| Compound | Space group | System | Functional | Remark | Substitution energy [eV] |
|---|---|---|---|---|---|
| tetragonal rutile VO2 | - | Br substituting for O (Br(O)), 1 in 16 | DFT (PBEsol) | - | 3.82 |
| NbIr3 | Pm-3m | Sc substituting for Nb, 1 in 8 | LAK | doubtful: it includes the strain energy of another functional's geometry | -0.49 |
| Al6PtRh5 | C2/m, No. 12 | Pb substituting for Al (Pb(Al)) (next to 6 Al, 2 Pt and 6 Rh), 1 in 18 | DFT-LDA | doubtful: it includes the strain energy of another functional's geometry | 3.53 |
| ZrPt3TeSe7 | P3m1, No. 156 | S substituting for Se (S(Se)) (site 7 of 7), 1 in 21 | rVV10 | - | -0.12 |
| InSb | - | Ta substituting for In (Ta(In)), 1 in 16 | TM | doubtful: it includes the strain energy of another functional's geometry | 2.70 |
| AgAu6 | P4/mmm, No. 123 | Ni substituting for Ag (Ni(Ag)), 1 in 4 | AM05 | doubtful: it includes the strain energy of another functional's geometry | 0.72 |
| ZnZr6N | P-1, No. 2 | Nb substituting for Zr (Nb(Zr)) (13-fold site), 1 in 18 | optB88-vdW | doubtful: it includes the strain energy of another functional's geometry | 0.54 |
| ZnCoBa2N | P4/mmm, No. 123 | Ga substituting for Co (Ga(Co)), 1 in 6 | r2SCAN meta-GGA | - | 0.16 |
| Pd6S | P-31c, No. 163 | Sn substituting for Pd (Sn(Pd)), 1 in 36 | DFT (PBEsol) | - | -1.09 |
| SnSrO3 | Cmcm, No. 63 | Bi substituting for Sn (Bi(Sn)), 1 in 6 | HSE06 hybrid DFT | doubtful: it includes the strain energy of another functional's geometry | 3.09 |
| Fe6GaGe | P4/mmm | Pb substituting for Ge, 1 in 4 | DFT (PBEsol) | - | 2.35 |
| ordered HfTaS0.5Se3.5 | P3m1, No. 156 | Nb substituting for Ta (Nb(Ta)) (next to 3 S and 3 Se), 1 in 6 | DFT-LDA | doubtful: it includes the strain energy of another functional's geometry | -0.05 |